Simulation summary

- thallium copper protactinium sulfide (TlCuPaS3) (space group No. 63): r²SCAN net spin moment 0.00 μB per atom